Calculated properties

ordered Ge0.25Si0.75O2 (space group Immm), -4.5% uniaxial strain along [010], other dimensions held; PET-OMat-S (machine-learned potential); energy relative to the unstrained structure: 32.43 meV atom⁻¹; uniaxial normal stress (compression negative): -29.30 GPa
KLi4NbO5 (space group P-1), +3% biaxial strain in the (001) plane; DFT (PBEsol); energy relative to the unstrained structure: 10.38 meV atom⁻¹; half-trace of the in-plane stress tensor (compression negative): 5.265 GPa